Formula	Space group	Method	Result
Hf4C3O	Cmmm	DFT-r2SCAN	electronic density of states near the Fermi level (within about 0.2 eV) 0.211 states/eV per atom; VRH shear modulus G 182.1 GPa; Young's modulus E in the Hill approximation 438.9 GPa; Voigt-Reuss-Hill Poisson ratio ν_VRH 0.205; polycrystalline longitudinal sound velocity 6.145 km s⁻¹; isotropic aggregate VS 3.743 km s⁻¹
GaAlNSb	P3m1	DFT-r2SCAN	electronic density of states near the Fermi level (within about 0.2 eV) 0.271 states/eV per atom; average band velocity magnitude at EF 5.453 10⁵ m/s